DFT results

Compound, Space group, System, Method, Remark, Result
W3Ru3AlSi2, P-62m, at 2 GPa, PET-OMat-S (machine-learned potential), -, atomic volume 14 Å3/atom
AlScLa2O6, R-3, +0.8% biaxial strain in the (0001) plane, SevenNet-0 (machine-learned potential), -, energy relative to the unstrained structure 1.640 meV per atom; mean in-plane normal stress in the tension-positive convention 2.653 GPa
ordered Mg0.5Zn0.5O, P-4m2, +1.5% shear strain between [100] and [001], PET-OMAD-S (machine-learned potential), -, energy relative to the unstrained structure 0.548 meV per atom; shear stress component 0.983 GPa
Pb3CdCs4Br12, Im-3m, +2.4% biaxial strain in the (001) plane, HSE06@PBE, -, theoretical energy gap 2.2 eV
TiNa4P2O9, Cmme, "+2% uniaxial strain along [001], other dimensions held", r2SCAN, -, energy relative to the unstrained structure 1.623 meV per atom; uniaxial tensile stress (negative in compression) 1.989 GPa
Mn2PI, Cm, -, PBE, -, density of states N(E) averaged over approximately E_F ± 0.4 eV 0.424 states/eV per atom; largest on-site spin moment 3.654 μB
Cd4SSeTe2, P3m1, -, r2SCAN, -, formation energy per atom -0.6 eV per atom
ZnHf3, Pmm2, -, revTPSS, doubtful: it includes the strain energy of another functional's geometry, formation energy per atom 0.0 eV per atom
SnTiBa2O6, Fm-3m, -, PBE, -, Voigt–Reuss–Hill shear modulus 94.29 GPa; E_VRH 233.4 GPa; C11 262.2 GPa; C12 91.42 GPa; C44 100.8 GPa
TiWO5, Pmc21, +1.5% shear strain between [001] and [010], PBEsol, doubtful: the cell may not be fully relaxed, electron effective mass m* 0.99 m0
Cu2LaGe2, I4/mmm, at 8 GPa, PET-OMat-S (machine-learned potential), -, atomic volume 17 Å3/atom
NbTaCN, P4/mmm, -, PBEsol, -, atomic volume 11 Å3/atom
TlCsBrF2, Imm2, -, PET-MAD-S 1.6 (machine-learned potential), -, atomic volume 28 Å3/atom
AlVB4, Pmmm, -, revPBE, -, density of states N(E) averaged over approximately E_F ± 0.2 eV 0.326 states/eV per atom
ScBN2, P-6m2, -, rev-vdW-DF2, -, atomic volume 14 Å3/atom
GaInSc2O6, P-3m1, +1% biaxial strain in the (0001) plane, r²SCAN0, -, theoretical minimum direct band gap 4.697 eV